PET-MAD (a learned potential) gives S migration along Si²⁺-O-Si⁴⁺ at the Si(001)/SiO2 interface (model A, across site 15, Si-O-Si angle 142°) a ΔEf referenced to the same atom in the Si crystal of 1.71 eV and a migration energy of 0.919 eV. PET-MAD (a learned potential) gives the Si(001)/SiO2 interface (model A, ε = +0.7%) with Si hopping via O-Si⁴⁺-O around site 18 (θ(Si-O-Si) = 144°, 154°) a ΔEf referenced to the same atom in the Si crystal of 3.00 eV and a migration energy of 1.82 eV. PET-MAD (a learned potential) predicts that B migration along the Si⁰-Ge-O path with Ge replacing Si²⁺ at the Si(001)/SiO2 interface (model A, entry 32, Si-Si bond length 2.36 Å, Si-O-Si bond angle 142°) has a ΔEf referenced to the same atom in the Si crystal of 3.34 eV and an energy after the jump minus energy before of -1.68 eV. PET-MAD (a learned potential) predicts that Pb hopping along Si¹⁺-O-Pt(for Si⁴⁺) at a Si(110)/SiO2 interface, model D (across 16: Si-O-Si 140°) has a ΔEf referenced to the same atom in the Si crystal of -2.12 eV and an energy after the jump minus energy before of -0.796 eV. r2SCAN (CP2K, on a learned potential's structure) predicts that B migration along the O–Si⁴⁺–O path at a thick Si(001)/SiO2 interface under +4.0% strain (model F, around site 3, Si–O–Si angles 122° and 130°) has a ΔEf referenced to the same atom in the Si crystal of 3.29 eV and an energy after the jump minus energy before of -1.67 eV. PET-MAD (a learned potential) gives P hopping along Si³⁺-O-Si⁴⁺ at a Si(110)/SiO2 interface, model E (across 1: Si-O-Si 115°) a ΔEf referenced to the same atom in the Si crystal of 4.02 eV and an energy after the jump minus energy before of 0.318 eV. HSE06 gives the Si³⁺–O–Ge jump of Ge (Ge on the Si⁴⁺ site, across 1, 125° Si–O–Si bond angle) in SiO2/Si(110) interface model A strained by -0.1% a ΔEf referenced to the same atom in the Si crystal of 4.04 eV and an energy after the jump minus energy before of -1.32 eV. HSE06 (CP2K, on relaxed structures) gives F migrating along Si³⁺–O–Si³⁺ at the Si(110)/SiO2 interface (model D, across site 13, Si–O–Si angle of 137°) a ΔEf referenced to the same atom in the Si crystal of -2.31 eV and a migration energy of 2.95 eV. PET-MAD (a learned potential) gives Pb hopping along Si⁰-Ge(for Si³⁺)-S(for O) at a Si(001)/SiO2 interface, model A (entry 1: Si-Si 2.39 Å, Si-O-Si 118°) at +2.5% strain a ΔEf referenced to the same atom in the Si crystal of 2.21 eV and an energy after the jump minus energy before of -1.13 eV. PET-MAD (a learned potential) gives N hopping along S(for O)-Al(for Si⁴⁺)-O at a Si(110)/SiO2 interface, model A (around 29: Si-O-Si 143° and 157°) at -1.2% strain a ΔEf referenced to the same atom in the Si crystal of 1.41 eV and an energy after the jump minus energy before of 3.15 eV. r2SCAN (VASP, on a learned potential's structure, mesh: 2, spin orbit: False) predicts that Ga hopping along Si⁰-Si¹⁺-O at a Si(110)/SiO2 interface, model A (entry 60: Si-Si 2.45 Å, Si-O-Si 150°) has a ΔEf referenced to the same atom in the Si crystal of 2.67 eV and a migration energy of 0.224 eV. PET-MAD (a learned potential) gives O–Si⁴⁺–O hop of Pd in a-SiO2 (model D, site 18, θ(Si–O–Si) = 116°, 148°) a ΔEf referenced to the same atom in the Si crystal of 1.82 eV and a migration energy of 2.50 eV. HSE06 (CP2K, on relaxed structures) gives C migrating along the Si⁰–Si³⁺–O path at the Si(110)/SiO2 interface (model A, entry 8, Si–Si distance 2.34 Å, Si–O–Si angle 134°) under -5.0% strain a ΔEf referenced to the same atom in the Si crystal of 0.564 eV and an energy after the jump minus energy before of 5.05 eV. PET-MAD (a learned potential) gives the Si hop via Si(0)–C_Si–O, with C in place of Si(I), at the (110) Si/SiO2 boundary (model G, entry no. 55: r_Si–Si = 2.34 Å, θ_Si–O–Si = 150°) strained by -9.0% a ΔEf referenced to the same atom in the Si crystal of 4.16 eV and an energy after the jump minus energy before of -2.42 eV. PET-MAD (a learned potential) predicts that K hopping along O-Si⁴⁺-O at a Si(111)/SiO2 interface, model A (around 5: Si-O-Si 124° and 117°) at -2.4% strain has a ΔEf referenced to the same atom in the Si crystal of -5.05 eV and an energy after the jump minus energy before of -1.52 eV. HSE06 predicts that Ge hopping along C(for Si²⁺)-O-Si²⁺ at a Si(001)/SiO2 interface, model A (across 7: Si-O-Si 138°) at -6.0% strain has a ΔEf referenced to the same atom in the Si crystal of 1.48 eV and an energy after the jump minus energy before of 1.55 eV. r2SCAN (CP2K, on a learned potential's structure) gives Si migration along the O–Sn–O path (Sn replacing Si⁴⁺) at the Si(110)/SiO2 interface (model D, around site 18, Si–O–Si angles of 130° and 127°) a ΔEf referenced to the same atom in the Si crystal of 1.77 eV and an energy after the jump minus energy before of 0.255 eV. PET-MAD (a learned potential) gives Si migration along the O–Ir–O path (Ir replacing Si⁴⁺) at the Si(110)/SiO2 interface (model D, around site 29, Si–O–Si angles of 158° and 144°) a ΔEf referenced to the same atom in the Si crystal of -0.363 eV and an energy after the jump minus energy before of 0.231 eV. HSE06 (CP2K, on a learned potential's structure, spin orbit: False) gives As hop at Si(111)/SiO2 (interface model A, ε = -5.0%, path Ge→O→Si⁴⁺, Ge in place of Si³⁺, across bridge 33, θ(Si-O-Si) = 149°) a ΔEf referenced to the same atom in the Si crystal of 2.35 eV and an energy after the jump minus energy before of 1.54 eV. HSE06 predicts that the Si⁰–Si³⁺–O diffusion pathway of argon for entry 7 (2.35 Å Si–Si bond, 131° Si–O–Si angle) in model F of the thick interface between (001)-oriented silicon and SiO2 has a ΔEf referenced to the same atom in the Si crystal of -5.88 eV, an energy after the jump minus energy before of -0.576 eV and a migration energy of 0.0473 eV. PET-MAD (a learned potential) predicts that the Bi jump along the O-Si⁴⁺-O unit at site 5, with Si-O-Si bond angles of 125° and 134°, in SiO2/Si(001) interface model B at an applied strain of +0.4% has a ΔEf referenced to the same atom in the Si crystal of 4.34 eV and a migration energy of 1.15 eV. PET-MAD (a learned potential) predicts that P hopping along Si¹⁺-O-Sn(for Si⁴⁺) at a Si(110)/SiO2 interface, model A (across 34: Si-O-Si 164°) at +0.7% strain has a ΔEf referenced to the same atom in the Si crystal of 2.88 eV and an energy after the jump minus energy before of -0.433 eV. PET-MAD (a learned potential) predicts that As hopping along O-Si⁴⁺-O at a Si(111)/SiO2 interface, model D (around 27: Si-O-Si 148° and 131°) has a ΔEf referenced to the same atom in the Si crystal of 5.28 eV and an energy after the jump minus energy before of 0.0333 eV. HSE06 gives the elementary diffusion step of tellurium along an O-Si⁴⁺-O linkage in amorphous SiO2 (structure C, around site 38, Si-O-Si bridging angles 127° and 138°) a ΔEf referenced to the same atom in the Si crystal of 1.55 eV, an energy after the jump minus energy before of -1.82 eV and a migration energy of 0.533 eV.